formula; case; functional; remark; result
reaction Ru(PhEt)* → Ru* + PhEt* on Ru(0001); PhEt: ethylbenzene; RPBE//rev-vdW-DF2; DFT didn't follow the whole path; activation barrier from the adsorbed reactant 1.49 eV
reaction Mo(N(CH3)2)4* → Mo(N(CH3)2)3* + N(CH3)2* on Si-terminated hexagonal MoSi2(10-11); -; rev-vdW-DF2; "this method missed its lab check; the saddle has no imaginary mode on a rigid slab; further bonds break past the saddle"; "activation barrier from the adsorbed reactant 0.11 eV; energy of the transition state relative to the gas-phase reactant -2.40 eV"
Ir(CH2CHCH2)2* → Ir(CH2CHCH2)(CH2CCH2)* + H* on Ir(111); -; r2SCAN+rVV10//rev-vdW-DF2; "the same calculation in rev-vdW-DF2 missed its lab check; the barrier may be far too high, as the path may not begin at the reactant's lowest pose"; activation barrier from the adsorbed reactant 0.50 eV
dissociation of adsorbed SiH2SiH2 into 2 adsorbed SiH2 on Mo(111); -; optB88-vdW//rev-vdW-DF2; "the same calculation in rev-vdW-DF2 missed its lab check; the barrier may be too low, as DFT didn't follow the whole path; the saddle is mainly another motion than the bond's breaking"; activation barrier from the adsorbed reactant 0.64 eV